Calculated properties

ZrZn3(0001) surface in P6_3/mmc, #194, slab thickness = 8.6 Å
functional: MS-B86bl
D(E) averaged from about 0.2 eV below to about 0.2 eV above EF: 0.500 states/eV per atom

YZrSe3(010) surface in P2_1/m, #11, slab thickness = 5.7 Å
functional: DFT (LDA)
D(E) averaged from about 0.2 eV below to about 0.2 eV above EF: 0.596 states/eV per atom

Nb2IrPd(110) surface in P4/mmm, #123, slab thickness = 7.9 Å
functional: DFT-HSE06
D(E) averaged from about 0.2 eV below to about 0.2 eV above EF: 0.589 states/eV per atom

SrZn2InGa in I4mm, (100) surface, 4.4 Å film
functional: DFT-r2SCAN
D(E) averaged from about 0.2 eV below to about 0.2 eV above EF: 0.564 states/eV per atom

Ge5Si3C2 in Imm2, #44
functional: DFT-PBEsol
D(E) averaged from about 0.2 eV below to about 0.2 eV above EF: 0.114 states/eV per atom
polycrystalline shear modulus in the Voigt-Reuss-Hill approximation: 62.89 GPa
aggregate Young's modulus Y (VRH): 157.0 GPa
ν (Hill average): 0.248
HV (empirical estimate): 9.497 GPa
polycrystalline longitudinal sound velocity: 6.372 km/s

YInBi2(110) surface in P4/mmm, #123, slab thickness = 5.9 Å
functional: DFT-HSE06
D(E) averaged from about 0.2 eV below to about 0.2 eV above EF: 0.402 states/eV per atom

Mg5Sb(100) surface in Cmmm, #65, slab thickness = 4.4 Å
functional: DFT-r2SCAN
D(E) averaged from about 0.2 eV below to about 0.2 eV above EF: 0.516 states/eV per atom

In2GaAs2Sb(10-10) surface in P-3m1, #164, slab thickness = 13.6 Å
functional: DFT (LDA)
D(E) averaged from about 0.2 eV below to about 0.2 eV above EF: 0.542 states/eV per atom